{"formula": "In2O3:Bi (Ia-3, 6.25% of In sites, [Bi] = 1.9×10²¹ cm⁻³)", "case": "periodic array of neutral dopants, site beside 6 O, at the undoped r2SCAN lattice, site symmetry -3, no spin-orbit coupling", "xc": "LAK on r²SCAN geometries", "remark": "not checked against measurements; another form is close in energy, and other methods may prefer it", "computed energy gap between the highest occupied and lowest unoccupied bands of the doped cell on the k-point mesh [eV]": 1.651}
{"formula": "InAlP2:Ge (P-4m2, [Ge] = 3.4×10²⁰ cm⁻³, 3.12% of Al sites)", "case": "ordered alloy, periodic array of neutral dopants, at the undoped r2SCAN lattice, no spin-orbit coupling", "xc": "r2SCAN meta-GGA", "remark": "not checked against measurements; a negative gap means that bands overlap", "computed energy gap between the highest occupied and lowest unoccupied bands of the doped cell on the k-point mesh [eV]": -0.009}